According to r2SCAN meta-GGA, zinc-blende GaBi [F-43m] (+0.8% uniaxial strain along [001]) has an energy relative to the unstrained cell of 0.265 meV/atom and a uniaxial stress, positive in tension of 0.338 GPa.

At the DFT (PBEsol) level, the zirconium ruthenium nitride ZrRuN2 [P-3m1, No. 164] shows a density of states within about 0.2 eV of the Fermi level of 0.658 states/eV per atom.

At the DFT (PBEsol) level, the cadmium germanide Cd7Ge [P4/mmm, No. 123] shows a volume of 21 Å³/atom.

According to PBE+D3(BJ), the potassium sodium chloride K2NaCl3 [I4/mmm, No. 139] has a volume of 28 Å³/atom.